Calculated properties

At the DFT (PBEsol) level, ordered Ga₀.₅Al₀.₅As₀.₅Sb₀.₅ in R3m shows a harmonic average of the effective mass of holes over crystal directions of 0.110 m₀. At the r2SCAN meta-GGA level, quartz (SiO₂) in P3₂21 (+1% (0001) biaxial strain) (remark: doubtful: the differences between the cells may be largely numerical noise or rounding) shows a harmonic average of the effective mass of holes over crystal directions of 3.304 m₀. At the DFT (PBEsol) level, TiSiC₂ in R3m shows a harmonic average of the effective mass of holes over crystal directions of 1.384 m₀. According to DFT (PBE), AlGaO₃ in Cm (+1% equibiaxial strain in (001), other strain components zero) has a harmonic average of the effective mass of holes over crystal directions of 4.463 m₀, an energy relative to the unstrained structure of 2.257 meV per atom and an avg. in-plane stress (+ = tension) of 3.868 GPa. According to GLLB-SC, ordered MgS₀.₅Te₀.₅ in P4/mmm (P = 8 GPa) (remark: doubtful) has a harmonic average of the effective mass of holes over crystal directions of 0.409 m₀. At the DFT (PBE) level, ordered Sc₀.₅In₀.₅N in P2/m (remark: doubtful) shows a harmonic average of the effective mass of holes over crystal directions of 0.601 m₀. At the DFT (PBE) level, PdNa₂C₂ in P3̄m1 (-1% (0001) biaxial strain) (remark: doubtful) shows a harmonic average of the effective mass of holes over crystal directions of 0.809 m₀. According to GLLB-SC, ordered Ba₀.₅Sr₀.₅HfO₃ in P4/mmm (uniaxial strain ε = +2% along [001]) (remark: doubtful) has a harmonic average of the effective mass of holes over crystal directions of 1.521 m₀. According to GLLB-SC, elpasolite InNaCs₂Cl₆ (+0.8% (001) biaxial strain) (remark: doubtful) has a harmonic average of the effective mass of holes over crystal directions of 1.965 m₀. At the DFT (PBE) level, AlIn₂YO₆ in R3 (uniaxial strain ε = -0.8% along [0001]) shows a harmonic average of the effective mass of holes over crystal directions of 2.027 m₀, an energy relative to the unstrained structure of 0.423 meV per atom and a uniaxial stress σ (positive in tension) of -1.369 GPa. At the DFT (PBEsol) level, Hf₂PbBaO₆ in P4/mmm (-0.8% (001) biaxial strain) (remark: doubtful) shows a harmonic average of the effective mass of holes over crystal directions of 1.488 m₀. At the WC level, Sc₂BaSi₂ in P4mm shows a harmonic average of the effective mass of holes over crystal directions of 1.641 m₀. At the DFT-LDA level, ZrGeSi₄N₈ in Pm shows a harmonic average of the effective mass of holes over crystal directions of 1.279 m₀. According to DFT (PBE), Cd₇S₅Se₂ in R3m has a harmonic average of the effective mass of holes over crystal directions of 0.307 m₀. According to optB88-vdW, a two-dimensional structure of ordered In₀.₅AlGa₀.₅Se₃ has a harmonic average of the effective mass of holes over crystal directions of 0.510 m₀. At the DFT (PBEsol) level, orthorhombic TiBaO₃ (-2.4% (001) biaxial strain) shows a harmonic average of the effective mass of holes over crystal directions of 1.221 m₀, an energy relative to the unstrained structure of 17.77 meV per atom and an avg. in-plane stress (+ = tension) of -9.366 GPa.